{"compound": "S₃Sb₂Sc₂Te₃", "space_group": "#166", "method": "rVV10", "volume [Å³/atom]": 27.6}